Computed values

Q: What does optB88-vdW//rev-vdW-DF2 give for SiH3SiH2SiH2 on the Si-terminated (111) surface of CoSi2 precovered with 9.0 Cl/nm² (surface cell area 1.12 nm²) (remark: the same calculation in rev-vdW-DF2 missed its lab check on clean surfaces; the surface itself rearranges; the layer rearranges into a higher form than its reference, and a lower one may exist; a pose with a barely broken bond is lower; an adsorbed state may be short-lived; may include a further rebuilding of the surface; the clean surface was searched harder than the layer)?
A: The adsorption energy difference from the bare surface (positive if weaker) is 1.36 eV.

Task: estimate the rev-vdW-DF2 result for (CH3)2NNH2 adsorbed on Ir(111) precovered with 1.9 (Cp) per nm² (1.61 nm² cell) (remark: this method missed its lab check on clean surfaces; the layer has a lower arrangement that the search missed; the clean surface's cell may differ in width).
Answer: adsorption energy difference from the bare surface (positive if weaker) 0.50 eV

Task: estimate the RPBE//rev-vdW-DF2 result for the SiH2I2 adsorbate on the Si termination of Mo3Si(110) with an existing CO adlayer (3.0 CO nm⁻²) (surface cell area 1.35 nm²) (remark: the same calculation in rev-vdW-DF2 missed its lab check on clean surfaces; it may split as it lands; an adsorbed state may be short-lived).
Answer: adsorption energy difference from the bare surface (positive if weaker) 0.12 eV

Q: What does RPBE//rev-vdW-DF2 give for CO2 adsorbed on Rh(211) precovered with 7.5 O per nm² (1.07 nm² cell) (remark: the same calculation in rev-vdW-DF2 missed its lab check on clean surfaces; it binds differently on the clean surface)?
A: The adsorption energy difference from the bare surface (positive if weaker) is -0.31 eV.

Q: What does optB88-vdW//rev-vdW-DF2 give for AlCl3 on the Al/Rh-terminated (110) surface of RhAl at an initial Cl coverage of 5.9 atoms nm⁻² (surface cell area 1.01 nm²) (remark: the same calculation in rev-vdW-DF2 missed its lab check on clean surfaces; an adsorbed state may be short-lived; it may split as it lands)?
A: The adsorption energy difference from the bare surface (positive if weaker) is 0.82 eV.

Task: estimate the rev-vdW-DF2 result for CH3N(CH3)CH2C(CH3)O adsorbed on an Al/Ni-terminated NiAl(110) slab already carrying 2.4 dmap per nm² (1.64 nm² cell, dmap: 1-dimethylamino-2-propoxide) (remark: this method missed its lab check on clean surfaces; the layer has a lower arrangement that the search missed; the clean surface's cell may differ in width; it binds differently on the clean surface).
Answer: adsorption energy difference from the bare surface (positive if weaker) 1.10 eV

Q: What does optB88-vdW//rev-vdW-DF2 give for CH2 adsorbed on Ru(0001) precovered with 1.3 PhEt per nm² (1.59 nm² cell, PhEt: ethylbenzene) (remark: the same calculation in rev-vdW-DF2 missed its lab check on clean surfaces; the clean surface's cell may differ in width)?
A: The adsorption energy difference from the bare surface (positive if weaker) is 0.04 eV.

Q: What does rev-vdW-DF2 give for SiH3CH3 adsorbed on (112)-oriented, Si-terminated tetragonal MoSi2 after prior adsorption of 12.1 O atoms/nm² (surface cell area 1.24 nm²) (remark: this method missed its lab check on clean surfaces; the surface itself rearranges; the layer has a lower arrangement that the search missed; may include a further rebuilding of the surface; it binds differently on the clean surface)?
A: The adsorption energy difference from the bare surface (positive if weaker) is -0.31 eV.

Task: estimate the r2SCAN+rVV10//rev-vdW-DF2 result for Mo(CH2CHCH2)4 adsorbed on Mo(110) already carrying 9.1 O adatoms per square nanometre (surface cell area 1.75 nm²) (remark: the same calculation in rev-vdW-DF2 missed its lab check on clean surfaces; it binds differently on the clean surface).
Answer: adsorption energy difference from the bare surface (positive if weaker) 1.19 eV

Q: What does RPBE//rev-vdW-DF2 give for SiH4 adsorbed on Si-terminated C54-TiSi2(111) precovered with 6.6 I per nm² (1.36 nm² cell) (remark: the same calculation in rev-vdW-DF2 missed its lab check on clean surfaces; the surface itself rearranges; an adsorbed state may be short-lived; a pose with a barely broken bond is lower)?
A: The adsorption energy difference from the bare surface (positive if weaker) is 0.02 eV.

Q: What does r2SCAN+rVV10//rev-vdW-DF2 give for SiH2Cl2 adsorbed on Si-terminated NbSi2(10-12) precovered with 7.8 CH3 per nm² (1.53 nm² cell) (remark: the same calculation in rev-vdW-DF2 missed its lab check on clean surfaces; the surface itself rearranges; it may split as it lands; an adsorbed state may be short-lived; may include a further rebuilding of the surface; it binds differently on the clean surface)?
A: The adsorption energy difference from the bare surface (positive if weaker) is 0.65 eV.

Q: What does r2SCAN+rVV10//rev-vdW-DF2 give for SiH2I2/RhSi(011) (MnP-type, b < a < c setting, Si-terminated) with 12.6 Si/nm² preadsorbed (surface cell area 1.58 nm²) (remark: the same calculation in rev-vdW-DF2 missed its lab check on clean surfaces; an adsorbed state may be short-lived; it may split as it lands; the search may have missed a lower arrangement of the layer; it binds differently on the clean surface)?
A: The adsorption energy difference from the bare surface (positive if weaker) is 0.17 eV.

Task: estimate the RPBE//rev-vdW-DF2 result for atomic I adsorbed on Ni/Si-terminated NiSi(111) precovered with 1.9 dmap per nm² (1.54 nm² cell, dmap: 1-dimethylamino-2-propoxide) (remark: the same calculation in rev-vdW-DF2 missed its lab check on clean surfaces; the layer has a lower arrangement that the search missed; the clean surface's cell may differ in width).
Answer: adsorption energy difference from the bare surface (positive if weaker) -0.61 eV

Q: What does rev-vdW-DF2 give for SiH2I adsorbed on Ni-terminated δ-Ni2Si(100) (axes b < a < c) precovered with 2.9 CH2CHCH2 per nm² (1.05 nm² cell) (remark: this method missed its lab check on clean surfaces; a pose with a barely broken bond is lower; an adsorbed state may be short-lived)?
A: The adsorption energy difference from the bare surface (positive if weaker) is 1.09 eV.

Q: What does rev-vdW-DF2 give for Al(C2H5)3/RuAl(100) (Al-terminated) with 3.1 Cp/nm² preadsorbed (surface cell area 1.61 nm²) (remark: this method missed its lab check on clean surfaces; the clean surface's cell may differ in width; it binds differently on the clean surface)?
A: The adsorption energy difference from the bare surface (positive if weaker) is 0.82 eV.

Q: What does optB88-vdW//rev-vdW-DF2 give for SiH3CH3 adsorbed on Si-terminated PtSi(011) (axes b < a < c) precovered with 5.1 F per nm² (1.58 nm² cell) (remark: the same calculation in rev-vdW-DF2 missed its lab check on clean surfaces; it may split as it lands; it binds differently on the clean surface)?
A: The adsorption energy difference from the bare surface (positive if weaker) is -0.09 eV.

Q: What does RPBE//rev-vdW-DF2 give for Al(CH3)2Cl* on Al/Sc-terminated Al3Sc(111) bearing 2.5 pre-adsorbed N,N′-dimethylacetamidinate (Me-amd) ligands per nm² (2.03 nm² cell, Me-amd: N,N'-dimethylacetamidinate) (remark: the same calculation in rev-vdW-DF2 missed its lab check on clean surfaces; an adsorbed state may be short-lived; the clean surface's cell may differ in width; it binds differently on the clean surface)?
A: The adsorption energy difference from the bare surface (positive if weaker) is 1.32 eV.

Task: estimate the RPBE//rev-vdW-DF2 result for Ru(chd)(CO)3 adsorbed on Ru/Si-terminated CsCl-type RuSi(110) precovered with 12.9 Si per nm² (1.7 nm² cell, chd: 1,3-cyclohexadiene) (remark: the same calculation in rev-vdW-DF2 missed its lab check on clean surfaces; the clean surface was searched harder than the layer; it binds differently on the clean surface).
Answer: adsorption energy difference from the bare surface (positive if weaker) 0.39 eV

Q: What does RPBE//rev-vdW-DF2 give for SiH3SiH2SiH2 on CoSi(100) with mixed Co/Si termination and an iPr-amd precoverage of 1.3 per nm² (1.56 nm² cell, iPr-amd: N,N'-diisopropylacetamidinate) (remark: the same calculation in rev-vdW-DF2 missed its lab check on clean surfaces; an adsorbate has partly split; an adsorbed state may be short-lived; the clean surface was searched harder than the layer; the clean surface's cell may differ in width)?
A: The adsorption energy difference from the bare surface (positive if weaker) is 1.23 eV.